Cd4ZnTe5 in Imm2 by r2SCAN (remark: doubtful: it includes the strain energy of another functional's geometry) => formation energy -0.56 eV/atom
CrB-type YGe by PBEsol => volume 22.5 Å³/atom
indium iodide (InI) in Cmcm, no. 63, free-standing 2D crystal, 1-layer-thick film by PBE0@PBE => ionization potential 5.62 eV
copper scandium selenide (CuScSe$_2$) in I$\bar{4}$2d, no. 122, (110) slab, slab thickness = 8.0 Å by PBE => theoretical band gap 0.88 eV
SbPbAsO$_6$(11$\bar{2}$0) in P312, no. 149, slab thickness = 10.4 Å by PBEsol => electron affinity 4.57 eV
sodium silver telluride (NaAgTe) in P4/nmm, no. 129 by PBE => lattice constant a 4.581 Å, lattice constant c 7.502 Å
InGa5P6 in Cm, neutral In-on-P antisite (site 1 of 4), 36-atom cell, from the pure elements by PET-OMat-S (machine-learned potential) => formation energy 2.99 eV
ordered In$_{0.2}$Ga$_{0.4}$Al$_{0.4}$Sb$_{0.2}$As$_{0.8}$ in Cm, no. 8 by PBE => volume 26.0 Å³/atom